DFT results

## unpassivated germanium (100) in the p(2×2) tilted-dimer structure, surface Ge atom (bonded to 3 Ge, and to B of the adsorbate; 0.4 Å below the adsorbate-free surface's top heavy atom) beside reacted BCl3 (split into BCl2 (on Ge) and Cl (on Ge)), surface coverage 0.78 nm⁻²
HSE06 ΔSCF on r²SCAN+rVV10 geometries results
remark: its lab check passed, but had no case like this; a 3p hole stands in for the 3d one; other products may be lower
Ge 3d5/2 binding energy (referenced to the vacuum level of the adsorbate-free surface, calibrated to one measured line): 33.88 eV
Ge 3d5/2 chemical shift referenced to the substrate's own Ge 3d5/2 line: 0.05 eV